Calculated properties

europium hexaboride (EuB6) (space group Pm-3m, No. 221) by r2SCAN => elastic stiffness coefficient c66 72.8 GPa